- aqueous cleavage of the Si-O bond of Si(OSiH3)2(O⁻)-OSiH3 (a cluster model of SiO2 in an alkali) by OH⁻, explicit solvation by 3 further H2O, 1 mol dm⁻³ etchant, by an associative mechanism: LC-ωPBE-D3(BJ)/SMD//B3LYP-D4 (remark: this method missed its lab check; the change with temperature is unreliable; continuum solvation is poor at so high a charge) per-bond log10 TST rate (rate in s⁻¹) for 1 M etchant at T = 80 °C -1.0
- wurtzite Zn0.67Mg0.33O with Sc on 12.5% of the cation sites and compensating vacancies on 6.25% of the cation sites, stress-free, one quasi-random Zn23Mg16Sc6O48 cell, single domain: r2SCAN (remark: not checked against measurements; functionals disagree widely) piezoelectric stress coefficient e33 2.12 C m⁻²
- WC-type tantalum nitride, tantalum-vacancy-assisted migration of tantalum-site tungsten, path: the lowest for long-range travel along one line: PBEsol (remark: a rival form or path lies close; not checked against measurements) minimum eigenvalue of ΔP_ij = P_ij(saddle) − ⟨P_ij(ground state)⟩, averaged over orientations, P being the elastic dipole tensor (positive for expansion) -2.5 eV, intermediate principal value of the saddle-point elastic dipole tensor relative to the orientation-averaged ground state (positive = expansive) 8.3 eV, largest eigenvalue of ΔP_ij = P_ij(saddle) − ⟨P_ij(ground state)⟩ averaged over orientations (positive for lattice expansion) 15.3 eV
- germanium dangling bond with three silicon neighbors near the interface between SiO2 and relaxed Si0.75Ge0.25(001), 0.5 Å into the Si0.75Ge0.25 from interface 2, total charge 0, reaction: Ge• + HF → Ge-F + H: LC-ωPBE + transition-state theory with a kT/h prefactor (remark: one path at one site in one model; not checked against measurements) order of magnitude, log10(k/s⁻¹), of the forward rate with zero-point vibrational energy correction at 125 °C -11.9, order of magnitude, log10(k/s⁻¹), of the forward rate with zero-point vibrational energy correction at 400 °C -1.5, log10 of the reverse-reaction rate per second with zero-point vibrational energy correction, 125 °C 3.4, log10 of the reverse-reaction rate per second with zero-point vibrational energy correction, 400 °C 7.5